First-principles data

Ba3Ca (P4/mmm), (110) surface, 6.8 Å film / DFT-r2SCAN / surface formation energy 0.34 J/m^2
Zr3Ti3Sn2 (Pm, monoclinic) / vdW-DF-cx (remark: doubtful: it includes the strain energy of another functional's geometry) / enthalpy of formation -0.32 eV per atom
iridium monoboride, slab cut parallel to the (11-20) plane, ≈14 Å thick, Ir → Rh substitution at the outermost Ir sites / DFT (LDA) / calculated band-gap energy 0.00 eV
Zr3Ti2Ag (P4/mmm, tetragonal) / WC / DOS near E_F (about ±0.2 eV) 1.224 states/eV per atom
γ-tungstic oxide, Cd_W (site 2 of 2), on 1 of 8 sublattice sites / DFT-r2SCAN / calculated maximum bandgap in the neighbourhood of the Fermi energy 0.441 eV; vs experimental value: undoped WO3 (P21/c): band gap = 2.7 eV (indirect)
TiNi3Si8 (R-3m), Pd substituting for Ni (site 2 of 2), 1 in 12 / optB88-vdW (remark: doubtful: it includes the strain energy of another functional's geometry) / substitution energy 0.62 eV
SnSi7Ge8 (P-42m) / DFT-r2SCAN / lattice parameter a 5.612 angstrom / cell parameter along the c axis 11.22 angstrom
MnFe2Ni (P4mm) / DFT-HSE06 (remark: doubtful: it includes the strain energy of another functional's geometry) / enthalpy of formation 0.34 eV per atom
BeZnTeSe (Pmc2_1, orthorhombic) / DFT-PBEsol / cell volume per atom 22.1 A^3/atom
Cs2TaBr6 (1 1 0) surface (Fm-3m, cubic), film 7.5 angstroms in thickness / DFT-HSE06 (remark: doubtful: it includes the strain energy of another functional's geometry) / surface formation energy 0.06 J/m^2
Zr3PtNi2Zn3 (P31m, trigonal), neutral V_Ni, 27-atom supercell, referenced to the pure elements / DFT-HSE06 (remark: doubtful: it includes the strain energy of another functional's geometry) / defect formation enthalpy ΔH_f 1.85 eV
CuMn5S8 (F-43m, cubic), neutral Cu_i, calculated in a cell of 28 atoms / DFT-r2SCAN / DOS near E_F (about ±0.4 eV) 0.491 states/eV per atom / spin polarization ratio near the Fermi energy 33.32 % / total spin magnetic moment of the cell 19.39 Bohr magnetons / largest atomic spin magnetic moment 3.656 Bohr magnetons
InTaOBr4 (C2, monoclinic), 2D sheet, layer count 4 / DFT (LDA) / conduction band minimum below the vacuum level 5.45 eV
calcium thiosilicate (Fddd, orthorhombic), Na_Ca, on 1 of 8 sublattice sites / r²SCAN+D3(BJ)-ATM (remark: doubtful: the moment doesn't fit the electron count, so bands are partly filled on this k-mesh) / calculated maximum bandgap in the neighbourhood of the Fermi energy 3.041 eV / calculated E_gap (HOMO-LUMO) 0.000 eV
Ni5O8 (R-3m, rhombohedral), S_O (3-fold site), on 1 of 16 sublattice sites / DFT-PBEsol (remark: doubtful) / substitution energy 1.18 eV
Rb2NaTlF6 (Fm-3m, cubic), Pb_Tl, on 1 of 4 sublattice sites / optB88-vdW (remark: doubtful: it includes the strain energy of another functional's geometry) / substitution energy -0.48 eV
Ta3B2 (P4/mbm, tetragonal), O_B, on 1 of 12 sublattice sites / DFT-r2SCAN / substitution energy 0.02 eV
Zr3Ti2N5 (I4/mmm, tetragonal) / r²SCAN+D3(BJ)-ATM / enthalpy of formation -1.94 eV per atom
CsScS2 (R3m), (11-20) surface, 5.7 Å film / HISS / conduction band minimum below the vacuum level 1.52 eV
MgHgS2 (0 1 0) surface (Cm, monoclinic), film 10.3 angstroms in thickness / PBEsol+D3 / conduction band minimum below the vacuum level 4.39 eV
Ba2HfO4 (0 0 1) surface (I4/mmm, tetragonal), film 6.7 angstroms in thickness / PBE0@PBE / calculated band-gap energy 4.61 eV
Ta3W4 (I4/mmm), (001) surface, 11.3 Å film / DFT-HSE06 (remark: doubtful: it includes the strain energy of another functional's geometry) / surface formation energy 3.46 J/m^2
Sc2Cu2Sn (P4/mbm, tetragonal) / N12 / enthalpy of formation -0.45 eV per atom
Ni7Al3 (0 1 0) surface (C2/m, monoclinic), film 5.4 angstroms in thickness / optPBE-vdW / DOS near E_F (about ±0.2 eV) 0.906 states/eV per atom